Relaxed structures from a DFT study of a free-standing (101) film of 8 cation layers cut from polar orthorhombic (Pca21) HfO2; polar axis c, with 3 × (O replaced by NH) on each face per 36 Å² cell

They can include metastable forms, forms that only their symmetry keeps from distorting, and reference structures, such as a clean host or a free molecule. Many lattices were held, and may come from another functional. Learned potentials proposed many of the starting structures, and made any amorphous part.

A film (6 H, 16 Hf, 6 N and 26 O atoms), relaxed in r2SCAN+rVV10:
54
Lattice="5.0147 0 0 0 7.2581 0 0 0 30.6" pbc="T T F"
H 1.646 5.87 6.984
H 3.075 5.794 7.748
H 4.146 2.102 7.913
N 2.068 5.806 7.913
N 4.903 2.12 8.589
O 2.291 2.047 8.941
Hf 1.135 3.863 9.108
Hf 1.144 0.316 9.18
O 4.987 5.679 9.218
O 2.813 4.164 10.169
Hf 3.644 2.091 10.461
N 2.486 0.131 10.704
O 4.997 0.512 10.894
O 0.332 3.427 10.917
Hf 3.788 5.815 10.855
O 2.994 2.621 12.366
O 0.095 5.622 12.387
Hf 1.345 0.062 12.574
O 2.567 5.418 12.615
Hf 1.287 3.761 12.757
O 0.564 1.839 13.222
O 3.105 0.332 13.716
Hf 3.802 2.131 14.319
Hf 3.823 5.65 14.267
O 0.045 3.972 14.452
O 0.6 6.733 14.545
O 2.546 3.797 14.609
O 0.04 1.842 15.992
O 3.109 6.164 16.058
O 2.554 1.666 16.15
Hf 1.295 3.507 16.283
Hf 1.316 7.247 16.335
O 0.601 5.308 16.887
O 3.074 3.8 17.38
Hf 3.798 1.878 17.844
O 0.062 0.221 17.988
Hf 3.854 5.577 18.028
O 2.605 0.017 18.214
O 0.49 3.017 18.235
O 2.847 2.213 19.685
O 2.494 5.127 19.708
Hf 1.285 7.081 19.747
N 4.998 5.508 19.896
Hf 1.14 3.547 20.142
O 0.312 1.476 20.434
Hf 3.656 5.324 21.42
O 2.485 7.217 21.385
Hf 3.647 1.776 21.494
O 4.804 3.592 21.662
N 2.401 3.52 22.011
H 1.645 3.538 22.688
N 4.582 7.091 22.686
H 0.575 7.104 22.85
H 4.162 7.025 23.616
